Simulation summary

r²SCAN+rVV10 predicts that CdSn4Te5 (I4/m, tetragonal) has a net spin moment of 0.00 μB/atom.